DFT results

the aqueous half-reaction [RuF3(OH)2(H2O)]⁻ + e⁻ ⇌ [RuF3(OH)2(H2O)]²⁻ by ωB97M-V/SMD//B3LYP-D4 with 12 explicit outer waters (remark: the method's mean absolute error on like measurements is 0.19 V) → E°_red (vs. SHE) 0.44 V
aqueous half-reaction [VOCl(OH)(H2O)3]⁺ + e⁻ ⇌ [VOCl(OH)(H2O)2] + H2O by ωB97M-V/SMD//B3LYP-D4 with 12 explicit outer waters (remark: the method's mean absolute error on like measurements is 0.19 V) → E°_red (vs. SHE) 1.41 V
aqueous half-reaction [Fe(H2O)6]³⁺ + e⁻ ⇌ [Fe(H2O)6]²⁺ by ωB97M-V/SMD//B3LYP-D4 with no outer waters and a literature proton hydration energy (remark: this method missed its lab check; the method's mean absolute error on like measurements is 0.49 V) → E°_red (vs. SHE) 1.97 V
aqueous half-reaction [MoOF(OH)2(H2O)2] + e⁻ ⇌ [MoF(OH)4(H2O)]⁻ by ωB97M-V/C-PCM//B3LYP-D4 with no outer waters and a literature proton hydration energy (remark: the same calculation in ωB97M-V/SMD missed its lab check) → E°_red (vs. SHE) -0.62 V
the aqueous half-reaction [Pt(OH)2(H2O)4]²⁺ + 2 H⁺ + 2 e⁻ ⇌ [Pt(H2O)4]²⁺ + 2 H2O by ωB97M-V/C-PCM//B3LYP-D4 with no outer waters (remark: the same calculation in ωB97M-V/SMD missed its lab check) → E°_red (vs. SHE) 1.31 V
aqueous half-reaction [RuO(OH)4] + H2O + 2 H⁺ + 2 e⁻ ⇌ [Ru(OH)4(H2O)2] by ωB97M-V/C-PCM//B3LYP-D4 with no outer waters (remark: the same calculation in ωB97M-V/SMD missed its lab check) → E°_red (vs. SHE) 1.02 V
aqueous half-reaction [MoO(OH)(H2O)4]²⁺ + H⁺ + e⁻ ⇌ [MoO(H2O)5]²⁺ by LC-ωPBE-D3(BJ)/SMD//B3LYP-D4 with no outer waters (remark: the same calculation in ωB97M-V/SMD missed its lab check; the method's mean absolute error on like measurements is 0.44 V) → E°_red (vs. SHE) 0.32 V
aqueous half-reaction [MoO(H2O)5]²⁺ + e⁻ ⇌ [Mo(OH)2(H2O)4]⁺ by LC-ωPBE-D3(BJ)/SMD//B3LYP-D4 with no outer waters and a literature proton hydration energy (remark: the same calculation in ωB97M-V/SMD missed its lab check; the method's mean absolute error on like measurements is 0.44 V) → E°_red (vs. SHE) -0.02 V
aqueous half-reaction [MnCl3(H2O)3] + e⁻ ⇌ [MnCl3(H2O)2]⁻ + H2O by ωB97M-V/C-PCM//B3LYP-D4 with no outer waters and a literature proton hydration energy (remark: the same calculation in ωB97M-V/SMD missed its lab check) → E°_red (vs. SHE) 1.65 V
aqueous half-reaction [Cu(OH)(H2O)5]⁺ + H⁺ + e⁻ ⇌ [Cu(H2O)4]⁺ + 2 H2O by ωB97M-V/SMD//B3LYP-D4 with 12 explicit outer waters (remark: the method's mean absolute error on like measurements is 0.19 V) → E°_red (vs. SHE) 0.53 V
the aqueous half-reaction [SnCl2(H2O)4]²⁺ + 2 e⁻ ⇌ [SnCl2(H2O)2] + 2 H2O by ωB97M-V/C-PCM//B3LYP-D4 with no outer waters and a literature proton hydration energy (remark: the same calculation in ωB97M-V/SMD missed its lab check) → E°_red (vs. SHE) 1.32 V
aqueous half-reaction [MoO2(OH)2(H2O)] + H⁺ + e⁻ ⇌ [MoO(OH)3(H2O)] by r²SCAN-D4/SMD//B3LYP-D4 with no outer waters (remark: the same calculation in ωB97M-V/SMD missed its lab check; the method's mean absolute error on like measurements is 0.26 V) → E°_red (vs. SHE) -0.28 V
aqueous half-reaction [V(OH)(H2O)5]²⁺ + e⁻ ⇌ [V(OH)(H2O)5]⁺ by PBE0-D3(BJ)/SMD//B3LYP-D4 with no outer waters and a literature proton hydration energy (remark: the same calculation in ωB97M-V/SMD missed its lab check; the method's mean absolute error on like measurements is 0.38 V) → E°_red (vs. SHE) -0.51 V
aqueous half-reaction [Fe(C2H9N2)(OH)(H2O)4]³⁺ + e⁻ ⇌ [Fe(C2H8N2)(H2O)4]²⁺ + H2O, ligand, in any protonation state: ethylenediamine by r²SCAN-D4/SMD//B3LYP-D4 with no outer waters and a literature proton hydration energy (remark: the same calculation in ωB97M-V/SMD missed its lab check; the method's mean absolute error on like measurements is 0.26 V) → E°_red (vs. SHE) 0.58 V
aqueous half-reaction [Co(C2H8N2)(H2O)4]³⁺ + e⁻ ⇌ [Co(C2H8N2)(H2O)4]²⁺, ligand, in any protonation state: ethylenediamine by ωB97M-V/SMD//B3LYP-D4 with no outer waters and a literature proton hydration energy (remark: this method missed its lab check; the method's mean absolute error on like measurements is 0.49 V) → E°_red (vs. SHE) 1.92 V
reduction [Au(OH)4]⁻ + 2 H⁺ + 2 e⁻ → [Au(OH)2]⁻ + 2 H2O in aqueous solution by ωB97M-V/SMD//B3LYP-D4 with 12 explicit outer waters (remark: the method's mean absolute error on like measurements is 0.19 V) → E°_red (vs. SHE) 1.10 V